{"formula": "SnSi3Ge4", "sg": "#6", "case": "neutral germanium on the silicon site (GeSi) (next to 1 Ge and 3 Si), vs. pure elements, 32 atoms/cell", "xc": "LDA", "remark": "doubtful: it includes the strain energy of another functional's geometry", "formation energy [eV]": -0.1}
{"formula": "VScSi2", "sg": "#26", "xc": "LDA", "remark": "doubtful: it includes the strain energy of another functional's geometry", "formation energy [eV atom⁻¹]": -0.6}
{"formula": "Pd", "case": "slab cut parallel to the (110) plane, roughly 8 Å in thickness, outermost Pd sites occupied by Ag", "xc": "PBE", "workfunction [eV]": 4.5}
{"formula": "(100)-oriented BiCuOTe surface", "sg": "#129", "case": "10.0 Å thin film", "xc": "PBE+D3(BJ)", "remark": "doubtful", "mean density of states in a window of roughly ±0.2 eV centred on EF [states/eV per atom]": 0.083}
{"formula": "r-BN", "case": "nanosheet, 3 monolayers", "xc": "LDA", "remark": "doubtful", "IP [eV]": 5.9}
{"formula": "(111)-oriented Sn2Au surface", "sg": "#225", "case": "15.4 Å thin film", "xc": "r2SCAN+SOC", "workfunction [eV]": 4.2}
{"formula": "Ru", "sg": "Fm-3m", "case": "(111) surface, 6.5 Å film", "xc": "PBE", "surface formation energy [J m-2]": 2.2}
{"formula": "C15 NbCo2", "sg": "Fd-3m", "xc": "optB88-vdW", "mean density of states in a window of roughly ±0.4 eV centred on EF [states/eV per atom]": 1.592, "maximum spin magnetic moment on a single atom [μB]": 0.001}